DFT results

When the recoil ejection of O from the surface of bare (110) surface of rutile TiO2 (kick along the outward normal to the O atom, which has 3 O-Ti bonds to the surface and lies 1.11 Å below the highest atom, 1.15 nm² cell at 0 K, one trajectory after a recoil of 11.02 eV) is calculated with r2SCAN molecular dynamics, the vertical rise Δz of O at 59.42 fs is 3.55 angstrom.